Simulation summary

Compound	Symmetry	Case	Method	E_form [eV/atom]	experiment
KBaNbO4	Pna21	-	r2SCAN meta-GGA	-2.88	-
PdHfSe2S2	P-3m1	-	r2SCAN+rVV10	-1.04	-
CsIn3Al2Te8	C2/m	-	r2SCAN+rVV10	-0.58	-
BaAg	Cmcm	-	DFT (PBE)	-0.29	-
2H-moly disulfide	-	-	r2SCAN+D4	-0.99	formation enthalpy = -271.8 kJ/mol (molybdenite, 298.15 K)
HfTi2Sb	I-4	spin polarization neglected	r2SCAN meta-GGA	-0.43	-
WI4Br2	C2/m	-	rev-vdW-DF2	-0.20	-
B2 MgAu	Pm-3m	-	r2SCAN meta-GGA	-0.61	-
KNbO2F	P4/mmm	-	r2SCAN+rVV10	-2.81	-
Hf2N2S	P-3m1	-	r2SCAN+rVV10	-2.04	-
LiSb2	P4/mbm	-	r2SCAN meta-GGA	-0.25	-
RaSn3	P63/mmc	-	r2SCAN meta-GGA	-0.43	-
CuC4N3	P21	-	r2SCAN+D4	0.46	-
SrTlSn	P63mc	-	r2SCAN meta-GGA	-0.50	-
praseodymium orthoaluminate (PrAlO3)	R-3c	-	r2SCAN meta-GGA	-3.58	-
ScRhH3	Cmcm	-	DFT (PBEsol)	-0.65	-
MgRh3Al2	P-3m1	-	r2SCAN meta-GGA	-1.00	-
LiBa2AgH6	P4/mmm	-	r2SCAN meta-GGA	-0.48	-
barium zinc oxide (BaZnO2)	P3121	-	HSE06 hybrid DFT	-2.11	-
Ta2B3Se	P-3m1	-	DFT (PBE)	-0.71	-
TaOsGe	Pnma	-	r2SCAN meta-GGA	-0.23	-
TlScO2	R-3m	-	r2SCAN+rVV10	-2.61	-
LiGaAl	Cmmm	-	r2SCAN meta-GGA	-0.18	-
LiMgIn	Pnma	-	r2SCAN meta-GGA	-0.26	-